{"formula": "near-interfacial As DB site (backed by one In and two Ga) with fluorine added to it in the Al2O3/In0.5Ga0.5As(110) heterostructure", "case": "0.6 Å inside In0.5Ga0.5As from interface 1, the top In0.5Ga0.5As (110) surface capped by Al2O3", "xc": "HSE06", "remark": "one site in one model; the passivant doesn't stay bonded at the defect; the defect moves or rebonds away from this site", "net spin moment of the cell at charge 0 [μB]": 0.00, "d_min of the F atom (bond to Al, q = 0) [Å]": 1.739, "IAO charge on the fluorine atom (q = 0) [e]": -0.58}
{"formula": "pristine free-standing hexagonal SiO2 bilayer with one Cl atom on it", "case": "TS geometry for crossing the membrane", "xc": "HSE06-D3(BJ) on r2SCAN+rVV10 geometries", "total spin moment M_s [μB]": 1, "theoretical gap between the highest occupied and lowest unoccupied states at Γ for a sheet supercell of 84 atoms [eV]": 2.48}